Computed values

Compound	Space group	Case	Method	Computed VBM–CBM gap [eV]	measured
Ru3V	Pm-3m	on the lattice of VCo3	MS-B86bl	0.0	-
chalcopyrite cadmium germanium phosphide	-	I-4 order	HSE	1.8	CdGeP2 (I-42d): band gap 1.8 eV (77 K, direct, E parallel c, photoluminescence)
ScSe3Si	P-31m	on the lattice of ScSiTe3	DD-PBE0	2.4	-
Fe3Co4Si	Cmmm	-	GGA-PBEsol	0.0	-
BIn3N4	R-3m	at 6 GPa	HSE	1.4	-
Sb2Ga2SSe5	P-3m1	-0.5% uniaxial strain along [11-20]	HSE12s	0.0	-
CaGeHfO7Si	P1	-	DD-PBE0	7.6	-
Bi2CoIn2Ni	R3m	on the lattice of In2CoNiSb2	BEEF-vdW	0.0	-